Calculations on Ti on the Zr site adjacent to La on the Zr site in m-zirconium(IV) oxide (in its lowest form at each charge) with DFT (r2SCAN) (remark: the supercell may bias an open shell's anisotropy; not checked against measurements) yield a change in formation energy per unit tensile biaxial strain in the (001) plane for charge state -2 with the Fermi level at the valence band maximum of -216 meV/% and a slope of defect formation energy vs. tensile strain, uniaxial stress along [100], charge -2, Fermi level at the valence band edge of -132 meV/%.